YCa (Pm-3m), -3% uniaxial strain along [110], other dimensions held
functional: DFT (PBE)
mean distance to the nearest neighbour: 3.521 Å
shortest distance from Ca to its first shell of neighbours: 3.521 Å
longest distance from Ca to its first shell of neighbours: 3.593 Å

MnAl4 (Im-3m), on the lattice of MnGa4
functional: DFT (PBE)
density of states within about 0.4 eV of the Fermi level: 0.456 states/eV per atom
largest spin moment on one atom: 0.856 μB

L21 AlRu₂Ta
functional: DFT (PBEsol)
formation energy: -0.7 eV/atom

rock-salt CsBr
functional: PBE0@PBE
theoretical band gap: 6.3 eV
lab value: CsBr (CsCl type, Pm-3m): band gap 7.3 eV (mostly low-temperature values)